First-principles data

| compound | space group | system | method | result |
|---|---|---|---|---|
| BSe | R-3m | +1.6% biaxial strain in the (0001) plane | PBEsol+D3 | calculated Eg 1.4 eV |
| Sc2IrAg | Fm-3m | - | PBEsol | intrinsic resistivity at 300 K 13 micro-ohm cm |